{"formula": "Sc2Fe3Si", "sg": "P6_3/mmc", "xc": "DFT-r2SCAN", "net spin moment [μB/atom]": 0.00}
{"formula": "Na3TlNp2Te6", "sg": "C2/m", "xc": "r2SCAN+rVV10", "net spin moment [μB/atom]": 0.00}
{"formula": "ScHf3Zn8", "sg": "P3m1", "xc": "DFT-r2SCAN", "net spin moment [μB/atom]": 0.31}
{"formula": "YHfCo2", "sg": "P4/mmm", "xc": "DFT-r2SCAN", "net spin moment [μB/atom]": 0.33}
{"formula": "MnPtO4", "sg": "I4_1md", "xc": "r2SCAN+U", "net spin moment [μB/atom]": 0.00}
{"formula": "Ag2Cu2F5", "sg": "Imma", "xc": "r2SCAN+U", "net spin moment [μB/atom]": 0.00}
{"formula": "Ti2VSn", "sg": "Ama2", "xc": "DFT-r2SCAN", "net spin moment [μB/atom]": 0.00}
{"formula": "Ti5Ga2Si", "sg": "I4/mcm", "xc": "DFT-r2SCAN", "net spin moment [μB/atom]": 0.52}
{"formula": "Zr2Ni9In", "sg": "P4/mmm", "xc": "DFT-r2SCAN", "net spin moment [μB/atom]": 0.03}
{"formula": "Sr5Cr3O12Cl", "sg": "P6_3", "xc": "r2SCAN+U", "net spin moment [μB/atom]": 0.14}
{"formula": "Ba3Cu2O4F2", "sg": "I4/mmm", "xc": "r2SCAN+U", "net spin moment [μB/atom]": 0.00}
{"formula": "Li3NiMn3O8", "sg": "P-1", "xc": "r2SCAN+U", "net spin moment [μB/atom]": 0.53}
{"formula": "V4WMn5", "sg": "P4/mmm", "xc": "DFT-r2SCAN", "net spin moment [μB/atom]": 0.25}
{"formula": "Mn4Co3Pt", "sg": "Pmmm", "xc": "DFT-r2SCAN", "net spin moment [μB/atom]": 2.14}
{"formula": "Rb3Mg2NpSe6", "sg": "C2/m", "xc": "r2SCAN+rVV10", "net spin moment [μB/atom]": 0.00}
{"formula": "Fe2Co2NiIrGa2", "sg": "P-4m2", "xc": "DFT-r2SCAN", "net spin moment [μB/atom]": 1.32}
{"formula": "GeVSe3", "sg": "P-1", "xc": "r2SCAN+rVV10", "net spin moment [μB/atom]": 0.00}
{"formula": "LiTlMnCl4", "sg": "P2_1/m", "xc": "r2SCAN+U+rVV10", "net spin moment [μB/atom]": 0.00}
{"formula": "V2Fe3Ni3", "sg": "Pmmm", "xc": "DFT-r2SCAN", "net spin moment [μB/atom]": 0.46}
{"formula": "FeGa2VO6", "sg": "C2/c", "xc": "r2SCAN+U", "net spin moment [μB/atom]": 0.00}
{"formula": "MnPd2Cu", "sg": "I4/mmm", "xc": "DFT-r2SCAN", "net spin moment [μB/atom]": 0.00}
{"formula": "Mn2Ru", "sg": "P6_3/mmc", "xc": "DFT-r2SCAN", "net spin moment [μB/atom]": 0.00}
{"formula": "CrMoO4", "sg": "C2/c", "xc": "r2SCAN+U", "net spin moment [μB/atom]": 0.67}
{"formula": "ScMn2GeC", "sg": "Cmcm", "xc": "DFT-r2SCAN", "net spin moment [μB/atom]": 0.00}
{"formula": "Hf2Cr4Ge5", "sg": "Ibam", "xc": "DFT-r2SCAN", "net spin moment [μB/atom]": 0.00}
{"formula": "La3CoIn", "sg": "P6_3/mmc", "xc": "DFT-r2SCAN", "net spin moment [μB/atom]": 0.00}
{"formula": "Rb3Mg2NpS6", "sg": "C2/m", "xc": "r2SCAN+rVV10", "net spin moment [μB/atom]": 0.00}
{"formula": "Fe2(C2O4)(HPO4)2·2H2O", "sg": "P-1", "xc": "r2SCAN+U+rVV10", "net spin moment [μB/atom]": 0.00}
{"formula": "RbCrSnS4", "sg": "Pm", "xc": "r2SCAN+rVV10", "net spin moment [μB/atom]": 0.00}
{"formula": "Rb2PuI2Cl4", "sg": "C2/m", "xc": "r2SCAN+rVV10", "net spin moment [μB/atom]": 0.00}
{"formula": "ScNi2Rh", "sg": "P4/mmm", "xc": "DFT-r2SCAN", "net spin moment [μB/atom]": 0.28}
{"formula": "Ce5Nb2O12", "sg": "C2/m", "xc": "r2SCAN+U", "net spin moment [μB/atom]": 0.00}